{"formula": "Na3Sb2Tm", "sg": "Ia-3", "xc": "r2SCAN meta-GGA", "remark": "4f moments left out", "net moment [μB per atom]": 0.0}
{"formula": "BaLa2MnO6", "sg": "Cmcm", "xc": "r²SCAN+U", "largest atomic moment [μB]": 2.60, "magnetisation [T]": 0.00, "lead of parallel spins over the best other order [meV per magnetic atom]": -43.6}
{"formula": "CrS", "sg": "P6_3/mmc", "xc": "r2SCAN meta-GGA", "largest atomic moment [μB]": 3.35, "magnetisation [T]": 0.00, "size of the spin polarisation at Fermi level [%]": 0.00, "lead of parallel spins over the best other order [meV per magnetic atom]": -85, "measured": "CrS (C2/c): ordered moment = 3.4 μB (for Cr, 77 K)"}
{"formula": "V3MnFe2C", "sg": "Fd-3m", "case": "double counting: fixed, bands: pbesol, kelvin: 600", "xc": "PBEsol+DMFT at 600 K with a fixed double counting, paramagnetic", "paramagnet's gap by DMFT [eV]": 0.0, "mass enhancement by DMFT": 1.37, "electronic heat capacity coefficient γ by DMFT, per formula unit [mJ/(mol K²)]": 17.2, "paramagnet's largest lasting local moment along one axis by DMFT [μB]": 0.41, "largest instantaneous local moment along one axis by DMFT [μB]": 2.01}
{"formula": "SrCuIn5", "sg": "P4/nmm", "xc": "r2SCAN meta-GGA", "volume [Å³ per atom]": 26}
{"formula": "AuCoCu2GeRe", "sg": "Pmma", "xc": "r2SCAN meta-GGA", "energy of formation [eV per atom]": 0.0}
{"formula": "ordered Be2GaGe1.5Si0.5N5", "sg": "P2_1", "xc": "r²SCANh", "calculated least direct gap [eV]": 4.90, "energy above competing phases [meV/atom]": 20}
{"formula": "CrCu2O5", "sg": "C2/c", "xc": "HSE06 hybrid DFT", "energy of formation [eV per atom]": -1.0}
{"formula": "cubic perovskite NaO3Sb (100)", "xc": "r2SCAN meta-GGA", "remark": "perhaps lowered by a distortion", "surface energy [J/m²]": 1.2}
{"formula": "FeMnTa4", "sg": "P4/mmm", "xc": "r2SCAN meta-GGA", "energy of formation [eV per atom]": -0.1}
{"formula": "Zn2Ti2O5", "sg": "C2/m", "xc": "r²SCAN+U", "volume [Å³ per atom]": 13}
{"formula": "Fe2Rh3Si", "sg": "P4/nmm", "xc": "r2SCAN meta-GGA", "largest atomic moment [μB]": 3.40, "magnetisation [T]": 1.23, "size of the spin polarisation at Fermi level [%]": 41, "lead of parallel spins over the best other order [meV per magnetic atom]": 14}
{"formula": "MgC", "sg": "P21/m", "xc": "r²SCAN+rVV10", "density [g/cm³]": 1.96, "energy above competing phases [meV/atom]": 50, "cohesive energy [eV/atom]": 4.71, "states at Fermi level [per eV per atom]": 0.20}
{"formula": "AgFe2NaS4", "sg": "Pc", "xc": "r2SCAN meta-GGA", "shear modulus [GPa]": 11, "Young's modulus [GPa]": 30}
{"formula": "Co5Ga2HfMoZn", "sg": "C2/m", "xc": "r2SCAN meta-GGA", "bulk modulus [GPa]": 172}
{"formula": "La3RhSe2", "sg": "P-3m1", "xc": "derived from ABINIT (r²SCAN) and from the RPA on formation and cohesion (on r²SCAN's orbitals)", "excess of the RPA's formation energy over the functional's [eV per atom]": 0.15}